Task: estimate the r2SCAN result for Ti<sub>3</sub>VFe<sub>2</sub>C [Fd-3m].
Answer: formation energy per atom -0.4 eV per atom

Q: What does r2SCAN+rVV10 give for GaSiSb [Pmn21]?
A: The formation energy per atom is -0.1 eV per atom.